Simulation summary

crystal & symmetry & system & theory & remark & result \\
\hline
ordered ScSi1.5Ge1.5 & C2/m, no. 12 & - & DFT-PBEsol & - & mean density of states in a window of roughly ±0.4 eV centred on E_F 0.351 states/eV per atom; Voigt–Reuss–Hill shear modulus 65.09 GPa; polycrystalline Young's modulus (Hill) 159.0 GPa; highest phonon frequency at q = 0 for the cell used in the calculation 401.0 1/cm; VRH Poisson's ratio 0.221; longitudinal sound velocity v_l (polycrystalline) 6.170 km s⁻¹ \\
Y2MnIr4Si3 & P-4m2 & - & DFT-PBEsol & not the ground state & mean density of states in a window of roughly ±0.4 eV centred on E_F 0.598 states/eV per atom; electron spin polarization in an energy window around E_F -10.46 %; largest local spin magnetic moment μ_spin 1.711 μ_B \\
MnB & Cmcm & - & DFT-r2SCAN & - & mean density of states in a window of roughly ±0.4 eV centred on E_F 0.352 states/eV per atom; electron spin polarization in an energy window around E_F 7.80 %; largest local spin magnetic moment μ_spin 2.234 μ_B \\
Mg14CuAl & P-6m2 & - & DFT-PBEsol & - & mean density of states in a window of roughly ±0.4 eV centred on E_F 0.355 states/eV per atom \\
Ti5Ta3N4 & P4mm & W substituting for Ti (site 1 of 5), 1 in 20 & r²SCAN+SOC & - & mean density of states in a window of roughly ±0.4 eV centred on E_F 0.620 states/eV per atom \\
Mg2MnRh3 & P4/mmm & - & DFT-r2SCAN & - & mean density of states in a window of roughly ±0.4 eV centred on E_F 0.665 states/eV per atom; largest local spin magnetic moment μ_spin 3.903 μ_B \\
Ti2Ga & Cmcm, no. 63 & - & optPBE-vdW & - & mean density of states in a window of roughly ±0.4 eV centred on E_F 1.095 states/eV per atom \\
RuIrO4 & Cmmm, no. 65 & - & DFT-PBEsol & - & mean density of states in a window of roughly ±0.4 eV centred on E_F 0.493 states/eV per atom \\
TiCu2Al & Fm-3m & Ru substituting for Ti, 1 in 8 & DFT-HSE06 & - & mean density of states in a window of roughly ±0.4 eV centred on E_F 0.357 states/eV per atom \\
La2Pd2Pb & P4/mbm, no. 127 & Pd-site Pt, 1/12 substitution & DFT-HSE06 & - & mean density of states in a window of roughly ±0.4 eV centred on E_F 0.466 states/eV per atom \\
Mg3ZrPt2 & Pmc21, no. 26 & - & DFT-PBEsol & - & mean density of states in a window of roughly ±0.4 eV centred on E_F 0.508 states/eV per atom; Voigt–Reuss–Hill shear modulus 27.23 GPa; polycrystalline Young's modulus (Hill) 74.81 GPa; VRH Poisson's ratio 0.374; longitudinal sound velocity v_l (polycrystalline) 4.021 km s⁻¹; shear sound speed (polycrystalline) 1.806 km s⁻¹ \\
Zr2TiRuN4 & P21/m, no. 11 & neutral vacant Zr site (site 2 of 2), 32-atom host supercell & DFT-HSE06 & - & mean density of states in a window of roughly ±0.4 eV centred on E_F 0.153 states/eV per atom \\
ScNi8Au3 & R3m & neutral Ni vacancy (site 2 of 4), 36-atom cell & DFT-HSE06 & - & mean density of states in a window of roughly ±0.4 eV centred on E_F 0.589 states/eV per atom \\
NaBa2Ta3O9 & P-3m1 & neutral Ta interstitial, 30-atom cell & TASK & - & mean density of states in a window of roughly ±0.4 eV centred on E_F 0.208 states/eV per atom \\
ordered Hf0.5Ti0.5Si2 & Pmma, no. 51 & - & OFR2 & - & mean density of states in a window of roughly ±0.4 eV centred on E_F 0.273 states/eV per atom \\
Ti3Pd5 & P4/mmm, no. 123 & - & SG4 & - & mean density of states in a window of roughly ±0.4 eV centred on E_F 0.788 states/eV per atom \\